Calculated properties

tetragonal ordered Zn₀.₅Hg₀.₅S (P4̄m2) | WC | ΔE_mix vs. F4̄3m ZnS and F4̄3m HgS: 21.50 meV atom⁻¹